First-principles data

Compound & Space group & System & Theory & Remark & Result \\
\hline
AlN(0001) with 75% of the surface Al atoms terminated by NH$_2$ and 25% by NH$_3$, after adsorption of 4.0 HCl/nm² & - & removal of one surface atom as NH3(g), surface unit cell of 1.00 nm² & rev-vdW-DF2//r2SCAN+rVV10 & not checked against measurements; an upper bound; the polar slab has an unscreened field & E$_{removal}$ (easiest site found, any ligands from the surface) 0.53 eV \\
PtAl$_2$ & Fm$\bar{3}$m & fluorite-type, strain applied normal to the (110) planes, in-plane lattice constrained & DFT (r2SCAN) & not checked against measurements; approximate; only a few wavevectors were tested & ideal strength (true stress, limited by phonon instability) 23.8 GPa; tensile ε$_{eng}$ at instability onset 16.2 % \\
amorphous In-Ga-Zn oxide (In:Ga:Zn = 3:2:1) & - & O atom (neighbours Ga at 1.88 Å (which has 4 O), Ga at 1.92 Å (4 O), In at 2.21 Å (5 O), In at 2.38 Å (5 O); 2.46 Å from the defect) at an O vacancy holding one H (charge +1; as H on metal; the missing O was bonded to 1 In, 2 Ga and 1 Zn; nearest metals Ga at 1.9 Å, In at 2.4 Å, Zn at 2.5 Å, Ga at 2.6 Å and Ga at 3.5 Å) & LAK ΔSCF on r2SCAN geometries & not checked against measurements; a learned potential made the glass; without the cell's charged background, about 0.2 eV higher per unit of positive charge & core-electron binding energy shift ΔCEBE of O 1s from the O mean in the defect-free film 1.34 eV \\
Al-doped ferroelectric ZrO$_2$ (Pca21, 12.5% cation substitution, 3.12% of O sites vacant for charge compensation) with dopants filling adjacent (001) cation planes one after another & - & Zr$_{28}$Al$_4$O$_{62}$ supercell, zero stress & DFT (LDA) & not checked against measurements & mean optical dielectric constant 5.21 \\